First-principles data

bare a-InGaZnO₄ surface, surface Zn atom (bonded to 3 O, and to N of the adsorbate; 1.7 Å below the adsorbate-free surface's top heavy atom) beside intact adsorbed aniline, coverage 0.86 per nm²; PBEsol ΔSCF on r2SCAN+rVV10 geometries (remark: its lab check passed, but had no case like this; one small patch, and a learned potential made the glass); Zn 2p3/2 CLS relative to the substrate component 0.30 eV
bare (101̄0) facet of hexagonal wurtzite ZnO, surface Zn atom (bonded to 3 O, and to N of the adsorbate; 0.1 Å above the adsorbate-free surface's top heavy atom) beside the adsorbed product of the step SiMe3(NMe2) → SiMe3* + NMe2*, coverage 0.75 per nm²; PBEsol ΔSCF on r2SCAN+rVV10 geometries (remark: its lab check passed, but had no case like this; the product may have lower forms); Zn 2p3/2 CLS relative to the substrate component -0.06 eV